{"compound": "BaMg2Ge2", "space_group": "I4/mmm", "method": "DFT (r2SCAN)", "unit-cell parameter a [Å]": 4.664, "lattice parameter c [Å]": 11.368, "experiment": "a = 4.67, c = 11.33 Å (ThCr2Si2 type)"}
{"compound": "SiH2Br2* → SiH2Br* + Br* on the Si-terminated (10-11) surface of hexagonal MoSi2", "method": "harmonic transition-state theory on RPBE//rev-vdW-DF2", "remark": "the saddle is mainly another motion than the bond's breaking; further bonds break past the saddle; the reactant is unbound in this method, so this means little", "log10 k_fwd (s⁻¹) at 200 °C": 9.1, "log10 k_fwd (s⁻¹) at 300 °C": 9.6, "log10 k_fwd (s⁻¹) at 400 °C": 9.9}
{"compound": "the reaction CH3C(CH)OH* → CH3C(CH)O* + H* on Si-terminated MnP-type RhSi(011) (axes b < a < c)", "method": "RPBE//rev-vdW-DF2", "remark": "not checked against measurements", "reaction energy at infinite separation of the adsorbed species [eV]": -0.57}
{"compound": "clean (110) facet of W", "system": "bis(ethylcyclopentadienyl)ruthenium adsorbed on a full inhibitor layer of aniline (bound by aniline → C6H6N* + ½ H2; 2.0 per nm²), cell footprint 1.48 nm²", "method": "transition-state theory on r2SCAN+rVV10", "remark": "not checked against measurements; with estimated vibrations", "activation energy of non-dissociative desorption at 250 °C (Arrhenius) [eV]": 1.00, "log10 of the pre-exponential factor for molecular desorption in s⁻¹ at 250 °C": 18.2, "base-10 logarithm of the rate constant for desorption of the intact molecule in s⁻¹ at 150 °C": 6.3, "base-10 logarithm of the rate constant for desorption of the intact molecule in s⁻¹ at 250 °C": 8.6, "base-10 logarithm of the rate constant for desorption of the intact molecule in s⁻¹ at 350 °C": 10.1}
{"compound": "β-Si3N4", "system": "Fe_Si center, μi = μi(pure element) for every species", "method": "rev-vdW-DF2 with HSE06 band edges", "remark": "not checked against measurements", "formation energy (EF = Eg/2) [eV]": 3.72, "equilibrium charge state for a mid-gap Fermi level [e]": -1}
{"compound": "amorphous In-Ga-Zn-O (In:Ga:Zn = 1:1:4)", "system": "Zn atom (bonded to 4 O at 1.97 to 2.07 Å), undefected host, quenched structure no. 2", "method": "LAK on r2SCAN geometries", "remark": "such values missed their lab check; a learned potential made the glass; the sign means little, as η is near 1", "⁶⁷Zn quadrupole coupling C_Q (eQV_zz/h) [MHz]": 16.6}
{"compound": "α-quartz SiO2", "space_group": "P3221", "system": "Fe on Si's site, charge -2, spin 2, about C2 symmetry, nucleus: Si with 4 O at 1.56 to 1.65 Å, 3.11 Å from the atom with the most spin, mean of 2 alike", "method": "hybrid DFT (HSE06)", "remark": "the isotropic part lacks core polarization", "Fermi-contact hyperfine coupling a for silicon-29 [MHz]": -4.19, "anisotropic part b of the silicon-29 hyperfine interaction (where A∥ = a + 2b) [MHz]": -0.53}
{"compound": "scandium-doped tetragonal Hf0.5Zr0.5O2 (space group P42/nmc) with Sc on 6.25% of its cation sites and compensating vacancies on 1.56% of its O sites", "system": "unstressed, disorder represented by a single Hf15Zr15Sc2O63 quasirandom cell", "method": "r2SCAN+rVV10", "ECN of Sc": 6.4, "average length of bonds to Sc [Å]": 2.154, "ECN of Hf": 6.6, "average length of bonds to Hf [Å]": 2.136, "ECN of Zr": 6.8, "average length of bonds to Zr [Å]": 2.160}
{"compound": "InGaZnO4 (amorphous, clean surface)", "system": "etch step CH2F2(g) → CH2F (on 1 O) + F (on 2 Zn) (CH2F2 breaking its C-F bond), computational cell spanning 1.16 nm² in the surface plane", "method": "r2SCAN+rVV10", "remark": "one patch of a glass that a learned potential made", "Δμz per cell (surface with adsorbed products − initial surface, z pointing out of the surface) [e Å]": 0.37}
{"compound": "the gas-phase reaction BCl2(acac) → BCl(acac) + Cl", "system": "acac: acetylacetonato", "method": "a collision-limit estimate on r2SCAN-D4//PBE0-D3(BJ)", "remark": "not checked against measurements", "upper-limit estimate of log10(k∞ / s⁻¹) at T = 200 °C": -18.4, "upper-limit estimate of log10(k∞ / s⁻¹) at T = 300 °C": -12.2, "upper-limit estimate of log10(k∞ / s⁻¹) at T = 400 °C": -7.8}
{"compound": "zinc-blende InP", "space_group": "F-43m", "system": "interstitial H (H_i) diffusion, path: the lowest for long-range travel, charge +1", "method": "DFT (r2SCAN)", "remark": "this method missed its lab check", "migration volume (positive if pressure raises the barrier) [Å³]": -9.3, "minimum ∂Em/∂ε_biax over orientations, (001) plane, tensile strain positive [meV/%]": 14, "highest slope of migration energy vs. tensile biaxial strain in the (001) plane among hop orientations [meV/%]": 81, "smallest signed change in migration barrier per unit tensile strain over all orientations, uniaxial stress along [110] [meV/%]": 3, "largest (most positive) strain coefficient of the migration energy among orientations, under uniaxial tension along [110] [meV/%]": 77}
{"compound": "Mo(110) with one threefold-site O atom per two top-layer Mo atoms (2×1 periodicity)", "system": "O atom (in O4Ru; bonded to Ru) of reacted RuO4 (split into O3Ru (on Mo) and O (on Mo)), surface coverage 0.89 nm⁻²", "method": "RPBE ΔSCF on r2SCAN+rVV10 geometries", "remark": "its lab check passed, but had no case like this; other products may be lower", "O 1s core-level binding energy relative to EF (calibrated against one experimental peak) [eV]": 529.51}
{"compound": "gaseous SiH2=NH", "system": "name: silanimine", "method": "B2GP-PLYP-D3(BJ)//ωB97X-D3(BJ)", "remark": "not checked against measurements", "vertical photodetachment energy of the anion [eV]": 1.05}
{"compound": "clean monoclinic HfO2(-111) surface", "system": "reaction Hf* + 4 CH3SH(g) → Hf vacancy holding 4 H + Hf(SCH3)4(g) at a top Hf atom (originally bonded to 6 O), simulation cell with a 1.31 nm² cross-section parallel to the surface", "method": "HSE06-D3(BJ)//r2SCAN+rVV10", "remark": "r2SCAN+rVV10 missed its lab check on which materials etch; the last uptake includes an O atom's return to its site", "overall reaction energy per atom removed [eV]": 1.14}
{"compound": "the third transition state in the aqueous cleavage of the Ge-Sn bond of Ge(OH)3-SnH3 (a cluster model of GeSn) by HF2⁻", "system": "3 further explicit waters, etchant at 1 mol/L, associative path; at this point: Ge-F forms and H transfer", "method": "B3LYP-D4/C-PCM", "length of the Ge–Sn bond to the leaving group [Å]": 4.540, "magnitude of the imaginary vibrational frequency [cm^-1]": 167, "incipient Ge–F bond length [Å]": 2.394, "∠(incoming group···central atom–leaving group) [deg]": 63}
{"compound": "the gas-phase reaction NiCl2(tmeda) → NiCl(tmeda) + Cl", "system": "tmeda: tetramethylethylenediamine", "method": "a collision-limit estimate on ωB97M(2)//PBE0-D3(BJ)", "remark": "not checked against measurements; far from the other functionals", "upper-limit estimate of log10(k∞ / s⁻¹) at T = 200 °C": -17.4, "upper-limit estimate of log10(k∞ / s⁻¹) at T = 300 °C": -11.4, "upper-limit estimate of log10(k∞ / s⁻¹) at T = 400 °C": -7.2}